Computed values

## Pt2PdTa (space group I4/mmm)
isotropic Eliashberg theory in PBEsol, with spin-orbit coupling results
isotropic Eliashberg T_c with SOC: 0.0 K

## OsSb3 (space group Im-3)
isotropic Eliashberg theory in PBEsol, with spin-orbit coupling results
isotropic Eliashberg T_c with SOC: 7.4 K

## Ta3Ti (space group R3m)
isotropic Eliashberg theory in PBEsol, with spin-orbit coupling results
isotropic Eliashberg T_c with SOC: 9.7 K

## TcNb9Hf2 (space group Pmm2)
isotropic Eliashberg theory in PBEsol, with spin-orbit coupling results
isotropic Eliashberg T_c with SOC: 12.4 K